Calculated properties

With optB88-vdW//r2SCAN+rVV10, we obtain for an inhibitor layer of methanethiol (bound by MeSH → CH3S* + ½ H2) on clean TiN(100) surface (supercell area of 1.78 nm²) (remark: r2SCAN+rVV10 missed its lab check on layers' densities and losses; its electronic state is in doubt) a reaction energy per added molecule from 0 to 0.6 per nm² of -1.25 eV, a reaction energy per added molecule from 0.6 to 1.1 per nm² of -1.28 eV, a reaction energy per added molecule from 1.1 to 2.2 per nm² of -1.23 eV, a reaction energy per added molecule from 2.2 to 2.8 per nm² of -1.33 eV, a reaction energy per added molecule from 2.8 to 3.4 per nm² of -1.33 eV and a reaction energy per added molecule from 3.4 to 3.9 per nm² of -1.27 eV. Calculations on Al$_{2}$O$_{3}$/Al$_{0.25}$Ga$_{0.75}$N(0001) interface with a nearby oxygen vacancy (a-Al$_{2}$O$_{3}$/Al$_{0.25}$Ga$_{0.75}$N(000$\bar{1}$) N-face, interface 2, 1.1 Å into the a-Al$_{2}$O$_{3}$, site bonded to 3 Al) with HSE06 (remark: one site in one model; a nearby site is lower; a lower state of another sort isn't counted; the defect moves or rebonds away from this site; a lower structure may be missing; this method missed its lab check) yield an E(+2/0) − E$_{V}$, with E$_{V}$ of Al$_{0.25}$Ga$_{0.75}$N of 1.72 eV, an E$_{C}$ − E$_{t}$ (+2/0, Al$_{0.25}$Ga$_{0.75}$N) of 1.99 eV, a (+2/0) charge transition level above the VBM of amorphous Al$_{2}$O$_{3}$ of 2.66 eV and a thermodynamic transition level (+2/0), energy below the conduction band minimum of amorphous Al$_{2}$O$_{3}$ of 2.78 eV. With r²SCAN, we obtain for a Ga atom (neighbours O at 1.84, 1.85, 1.85 and 1.88 Å; nearest metal Zn at 2.92 Å; 2.62 Å from the defect) at interstitial H (charge 0; as H on metal; nearest metals Zn at 1.7 Å, Ga at 2.1 Å, Ga at 2.6 Å, In at 2.9 Å and In at 3.3 Å) in amorphous InGaZnO$_{4}$ quenched at 3 K/ps (remark: a learned potential made the glass; the structure isn't a minimum in HSE06; this form is never the stable one in HSE06) a s-orbital spin population in the atom's PAW sphere of -0.002 electrons, a l = 1 projected spin population in the atom's PAW augmentation sphere of -0.003 electrons and an atomic d spin population ρ$_{d}$ within the PAW radius of -0.001 electrons. Calculations on gaseous Fe(C7H7O)2 (C7H7O has SMILES CC([O-])=C1C=CC=C1) (from the crystal with space group P21/c, 4 formula units per primitive cell) with rev-vdW-DF2 yield a total dipole moment μ$_{tot}$ of 5.45 D, a minimum harmonic wave number of 36 cm-1 and a mean r(Fe–C) of 2.036 Å. With RPBE//r2SCAN+rVV10, we obtain for the reaction Ga(CO)* + CO(g) → Ga(CO)2* at a top Ga atom (originally bonded to 3 F and 2 O) on surface-fluorinated β-Ga$_{2}$O$_{3}$(010), 11.6 F nm⁻² (cell area 1.37 nm²) (remark: not checked against measurements; a state may be metastable; the surface is metastable, as it has a lower form) a reaction energy of ligand uptake of 0.86 eV. With CCSD(T)//PBE0-D3(BJ), we obtain for the gas-phase reaction WO2Cl2 + H2O → WO2Cl(OH) + HCl (remark: not checked against measurements) an enthalpy of reaction at 298 K of 16.5 kJ/mol. Calculations on the third transition state in the aqueous cleavage of the Si-Sb bond of SiH2(OH)-SbH2 (a cluster model of antimony-doped silicon) by HF (3 further explicit waters, etchant at 1 mol/L, associative path; at this point: H transfer) with B3LYP-D4/C-PCM yield a Si-Sb bond distance (bond to the leaving group) of 4.217 Å and a magnitude of the imaginary frequency ν‡ of 1115 cm-1. With PBEsol, we obtain for the asymmetric 48.9° grain boundary (1 -4 0)/(-10 -2 7) (Σ51) in bcc W (remark: not checked against measurements) a grain boundary formation energy of 2.8 J/m2. With r²SCAN, we obtain for an O vacancy near the interface of SiO2 on Si3N4 (1.5 Å into the amorphous SiO2 from interface 1, at a site bonded to 2 Si) (remark: one site in one model; a metastable level in HSE06; the carrier is trapped on other atoms nearby; not converged with the cell's size; the same calculation in HSE06 missed its lab check) a (+2/+1) charge transition level above the VBM of amorphous Si$_{3}$N$_{4}$ of 0.30 eV. Calculations on the Cu adatom on the Al/Cu-terminated (001) surface of C2/m CuAl (lowest-energy termination of the ideal cut, indices refer to the β = 125° cell) with RPBE (remark: not checked against measurements) yield a ΔE$_{f}$^eff vs. stoichiometric bulk at 300 °C of 0.83 eV. With RPBE on rescaled rev-vdW-DF2 geometries, we obtain for near-surface diffusion of atomic H into the Cu(110) slab (1.8 × 10¹⁴ H atoms/cm², migration from the most favorable site no deeper than 2.15 Å to the most favorable one 2.15–4.3 Å deep) an overall barrier height excluding zero-point energy of 0.37 eV. Calculations on the etch reaction ZrF4(s) + 2 CH3OH(g) → ZrF2(OCH3)2(g) + 2 HF(g) of bulk ZrF$_{4}$ crystal in C2/c with r2SCAN+rVV10 yield an overall reaction energy, normalised to the number of atoms removed of 3.43 eV. With r²SCAN, we obtain for an O atom (bonded to 1 In and 3 Zn; 3.40 Å from the defect) at an O vacancy (charge +2; the missing O was bonded to 2 In and 2 Zn; nearest metals In at 1.8 Å, Zn at 2.2 Å, Zn at 2.5 Å, In at 2.9 Å and Zn at 3.2 Å) in In-Zn-O in the amorphous phase (In:Zn at. ratio 1:5) (remark: not checked against measurements; a learned potential made the glass; without the cell's charged background, about 0.2 eV higher per unit of positive charge; with the core hole its sign may differ) an O 1s BE shift (initial state only) vs. mean O BE of the defect-free film of -0.18 eV and an O 1s binding energy shift without final-state effects, relative to the same atom in the absence of the defect of -0.16 eV. Calculations on a free-standing 0.79 nm diameter [2-1-10] nanowire of VSi$_{2}$ (vanadium disilicide) in P6$_{2}$22 (18 atoms per unit cell, composition V$_{6}$Si$_{12}$, T = 300 K, transport along the wire axis, projected onto atomic spheres) with r²SCAN (remark: partly reconstructed from the ideal cut; magnetic here, unlike the bulk, perhaps spuriously; functionals differ widely on its moments) yield a fraction of the ballistic conductance carried by undercoordinated atoms of 97.0 %. Calculations on an O vacancy with added 2 H near the interface of amorphous HfO2 on amorphous InGa3Zn2O8 (1.0 Å into the amorphous HfO2 from interface 1) with HSE06 (remark: one site in one model) yield a total spin magnetisation in charge state +2 of 0.00 Bohr magnetons. With scalar-relativistic CCSD(T), we obtain for the Se–Sr pair (neutral atoms, isolated) (state: lowest found, energy reference: free atoms) (remark: not checked against measurements) an interaction energy at a separation of 1.5 Å of 24.99 eV, an interaction energy at a separation of 1.6 Å of 17.00 eV, an interaction energy at a separation of 1.8 Å of 6.798 eV, an interaction energy at a separation of 2 Å of 1.272 eV, an interaction energy at a separation of 2.2 Å of -1.432 eV and an interaction energy at a separation of 2.4 Å of -2.552 eV. Calculations on Ru(cyclo[C(CHCH3)CHCHCHCH])(EtCp) adsorbed on Ru(0001) with RPBE//rev-vdW-DF2 (remark: the same calculation in rev-vdW-DF2 missed its lab check) yield a reaction energy of formation from solid ruthenium, gaseous CH$_{4}$ and gaseous H$_{2}$ of 16.14 eV. With LDA on r2SCAN+rVV10 geometries, we obtain for a P4mm BaTiO$_{3}$(001) ferroelectric capacitor with NiO$_{2}$-terminated LaNiO$_{3}$(001) top and bottom electrodes in short circuit (abrupt interfaces, cubic-phase perovskite LaNiO$_{3}$ strained to match a single-domain, BaO-terminated film of 17 cation planes) (remark: the same calculation in HSE06 missed its lab check; sensitive to spin; a band edge is near the Fermi level in r2SCAN+rVV10, so carriers may spill into the film) an electron barrier height for polarization directed away from the interface of 1.61 eV, a φ$_{Bn}$ at the interface where P points from the film into the electrode of 1.11 eV, an E$_{F}$ − E$_{V}$ at the interface that the polarisation points away from of 0.15 eV and an E$_{F}$ − E$_{V}$ at the interface that the polarisation points towards of 0.64 eV. Calculations on the ligand transfer F* + SiCl4 → Cl* + SiFCl3, which hands Cl to the added Al atom (originally bonded to 5 F; already with 2 Cl in place of as many F) on α-AlF$_{3}$(01$\bar{1}$2) with one extra AlF$_{3}$ formula unit (cell area 1.92 nm²) with r2SCAN+rVV10 (remark: this method missed its lab check on barriers; a higher saddle may lie on the way; other bonds change too; the barrier may be largely the molecule's release from another site) yield a reverse reaction barrier with the products still adsorbed of 0.81 eV. Calculations on tetrakis(dimethylamido)hafnium adsorbed on a full inhibitor layer of acetylacetone (enol) (bound by Hacac + OH* → C5H7O2* + H2O; 2.8 per nm²) on Co native oxide surface model: wurtzite CoO(0001), 5.7 OH/nm², all bridging (supercell area of 1.40 nm²) with rev-vdW-DF2//r2SCAN+rVV10 (remark: not checked against measurements; this method nearly closes the oxide's gap) yield an energy change on adsorption of the intact molecule (negative if bound) of -0.63 eV. Calculations on ZB Al$_{0.67}$Sc$_{0.33}$N containing 16.7% lanthanum (cation basis) (zero stress, one Al$_{24}$Sc$_{16}$La$_{8}$N$_{48}$ special quasirandom structure (SQS)) with LDA (remark: not checked against measurements) yield an a-axis lattice constant of 4.665 Å. With PBE0-D3(BJ), we obtain for gaseous Co(iPrCp)2 (remark: a ground state's spin is unsure) an energy of the quartet relative to the doublet of 21.6 kJ/mol. Calculations on the oxidation of the Ge-Sn bond in the GeSn cluster model GeF$_{3}$-SnH$_{3}$ by aqueous peracetic acid (multistep oxidation in 1 M etchant with 3 extra explicit solvent waters) with PBE0-D3(BJ)/SMD//B3LYP-D4 (remark: this method missed its lab check) yield a ΔG(separated reactants → reactant complex) at 25 °C of 29.4 kJ/mol, a free energy at 25 °C of the 1st intermediate, before bond scission, taking the separated reactants as zero of 28.0 kJ/mol, a Gibbs energy of the second transition state relative to the separated reactants (Sn-O forms, Ge-Sn breaks and H transfer, 25 °C) of 74.2 kJ/mol, a free energy of INT2 (bond broken, no replacement group bound) with respect to the isolated reactants at 25 °C of 37.5 kJ/mol, a G$_{rel}$ of the 3rd TS (H transfer, T = 25 °C, zero at separated reactants) of 71.6 kJ/mol and a Gibbs energy of the third intermediate relative to the separated reactants (with the bond broken and nothing in its place, 25 °C) of 33.3 kJ/mol. With HSE06 ΔSCF, we obtain for an O atom (bonded to 3 Al at 1.77 to 1.87 Å; 4.3 Å from the defect's centre; 4.6 Å into the amorphous Al2O3 from the interface) at an O vacancy (charge 0; 0.4 Å into the amorphous Al2O3 from the interface) in a stack of a-Al$_{2}$O$_{3}$-coated a-InGaZnO$_{4}$ (remark: atoms' shifts narrowly missed their lab check; one small model of the interface; includes a wider rearrangement of the stack; the band offset between the layers probably has the wrong sign) an oxygen 1s binding energy minus its average over the interior of the amorphous InGaZnO$_{4}$ lacking the defect of -0.31 eV.